Simulation summary

ωB97X-D3(BJ) gives gaseous AsH2(SiH3)⁻ (doublet, anion of: (silyl)arsine) (remark: the ion is at best metastable) a Hirshfeld partial charge on arsenic of -0.30 e, a q_Hirshfeld of each terminal H on the central As of -0.06 e, a Hirshfeld group charge q(silyl) of -0.57 e, a net Hirshfeld spin population at the As site of 0.39, a Hirshfeld spin population ρ_spin of each single-atom H substituent on the central As of 0.01 and an integrated Hirshfeld spin density on the silyl group of 0.59.
harmonic transition-state theory on r²SCAN+rVV10//rev-vdW-DF2 gives Sc(cyclo[CCHCHCHCH])* dissociation on Al/Sc-terminated Al3Sc(111) (yielding Sc* + cyclo[CCHCHCHCH]*) (remark: the same calculation in rev-vdW-DF2 missed its lab check on barriers; the saddle has no imaginary mode on a rigid slab; the program warned about an electronic state; a much lower path may exist; DFT didn't follow the whole path) a log₁₀ of the forward rate constant k_f (s⁻¹) at 200 °C of -8.7, a log₁₀ of the forward rate constant k_f (s⁻¹) at 300 °C of -4.9, a log₁₀ of the forward rate constant k_f (s⁻¹) at 400 °C of -2.3 and a log10 k_b (s⁻¹ per site, unit coverages) at 300 °C of 6.8.